We ran DD-r²SCANH with spin-orbit coupling on rhombohedral PbBeGeO4 in No. 146 and found that its computed band gap is 6.19 eV. When CaHgO2 in R-3m is calculated with HSE06, the computed band gap is 3.90 eV.